DFT results

When W2IrCu [I4/mmm, no. 139] is calculated with PBEsol, the lowest optical phonon at the zone centre (negative if imaginary) is 99.50 cm⁻¹.
When Na2HgTe [Fm-3m] is calculated with PBEsol, the lowest optical phonon at the zone centre (negative if imaginary) is 48.65 cm⁻¹ and the birefringence (extraordinary less ordinary index) is 0.000.
We ran PBEsol on La2PtAuZn4 [Amm2, no. 38] and found that its lowest optical phonon at the zone centre (negative if imaginary) is 63.36 cm⁻¹, its electron-phonon coupling constant λ is 0.531 and its electrons' mean free path at 300 K is 4.062 nm.
We ran BEEF-vdW on NaGaAs [C2/m, no. 12] (remark: doubtful: the pseudopotential, basis or grid may have caused an error) and found that its lowest optical phonon at the zone centre (negative if imaginary) is 62.61 cm⁻¹.
We ran r2SCAN on Pb4GeS3Se2 [I4mm, no. 107] and found that its lowest optical phonon at the zone centre (negative if imaginary) is -112.8 cm⁻¹.
When Pb3Sn2Se2Te3 [R3m, no. 160] is calculated with PET-OMAD-S (machine-learned potential), the lowest optical phonon at the zone centre (negative if imaginary) is 33.29 cm⁻¹.
When Ag2CdSnS3Se [Cm, no. 8] is calculated with PBEsol, the lowest optical phonon at the zone centre (negative if imaginary) is 32.34 cm⁻¹.
We ran PET-OMat-S (machine-learned potential) on NbWSiP [Imm2, no. 44] and found that its lowest optical phonon at the zone centre (negative if imaginary) is 158.1 cm⁻¹.
We ran PET-OMat-S (machine-learned potential) on SrSnV2O8 [P-3m1] and found that its lowest optical phonon at the zone centre (negative if imaginary) is -53.13 cm⁻¹.
When LiCuGa2Se4 [I-4, no. 82] is calculated with vdW-DF, the lowest optical phonon at the zone centre (negative if imaginary) is 52.31 cm⁻¹.
We ran LDA on CdInAsS [R3m] and found that its lowest optical phonon at the zone centre (negative if imaginary) is 41.61 cm⁻¹.
When CaC2N2Se2 [C2/c, no. 15] (+3.6% uniaxial deformation along [010]) is calculated with PET-OMat-S (machine-learned potential), the lowest optical phonon at the zone centre (negative if imaginary) is -27.25 cm⁻¹.
When CaMgVI6 [P312] (+1% biaxial strain in the (0001) plane) is calculated with MACE-MPA-0+D3(BJ) (machine-learned potential), the lowest optical phonon at the zone centre (negative if imaginary) is 44.35 cm⁻¹.
When D019 WCo3 (-2% uniaxial deformation along [0001]) is calculated with PBEsol, the lowest optical phonon at the zone centre (negative if imaginary) is 109.2 cm⁻¹.
We ran HSE06 on inverse perovskite Sr3PbO and found that its lowest optical phonon at the zone centre (negative if imaginary) is 70.17 cm⁻¹.
We ran HSE06 on Nb2CrMn [Fm-3m, no. 225] (+1% uniaxial deformation along [001]) and found that its lowest optical phonon at the zone centre (negative if imaginary) is 230.1 cm⁻¹.
When Cd5SSeTe3 [R3m, no. 160] (+1.6% [0001] uniaxial strain, lateral dimensions fixed) is calculated with HSE06, the lowest optical phonon at the zone centre (negative if imaginary) is 23.11 cm⁻¹.
When Co2GaGe [Fm-3m] (+4.5% biaxial strain in the (001) plane) is calculated with MACE-MPA-0 (machine-learned potential), the lowest optical phonon at the zone centre (negative if imaginary) is 106.8 cm⁻¹.
When MgCd2HgS4 [Pm, no. 6] (+2.4% uniaxial deformation along [001]) is calculated with PBEsol, the lowest optical phonon at the zone centre (negative if imaginary) is 29.41 cm⁻¹.
We ran r2SCAN on Na2TlInCl4 [P2/m, no. 10] and found that its lowest optical phonon at the zone centre (negative if imaginary) is 21.65 cm⁻¹, its mean electronic relative permittivity is 3.467 and its long-wavelength refractive index (mean over directions) is 1.862.
We ran r2SCAN on TaSi2CGe2 [Imm2, no. 44] and found that its lowest optical phonon at the zone centre (negative if imaginary) is 28.71 cm⁻¹.
We ran PBEsol on MnAlSn [Pnma, no. 62] (-0.8% (001) biaxial strain) and found that its lowest optical phonon at the zone centre (negative if imaginary) is 95.89 cm⁻¹.
When In4GaP2Sb3 [R3m, no. 160] (+1% (0001) biaxial strain) is calculated with r2SCAN, the lowest optical phonon at the zone centre (negative if imaginary) is 28.86 cm⁻¹.
When SO2 [P1] is calculated with rVV10, the lowest optical phonon at the zone centre (negative if imaginary) is 51.08 cm⁻¹.